LAK on r²SCAN geometries predicts that an O atom (bonded to 2 In and 2 Ga; to 1 In and 2 Ga without the defect; 3.16 Å from the defect) at interstitial H (charge -1; as a hydroxyl; nearest metals In at 2.4 Å, Zn at 2.5 Å, Ga at 2.6 Å, Zn at 2.9 Å and In at 3.0 Å) in a-InGaZnO4 (remark: such values missed their lab check; a learned potential made the glass; the structure isn't a minimum in HSE06; it may ionize in a larger cell; metals trap two of the electrons, and in HSE06 such forms are almost never as stable as charge +1) has a ¹⁷O C_Q of -2.42 MHz.